DFT results

r²SCAN run on Sc2CoPt (P4/mmm, no. 123) finished: resistivity × MFP, worst axis = 15.8 ×10⁻¹⁶ Ω m², current spin polarization = 33 %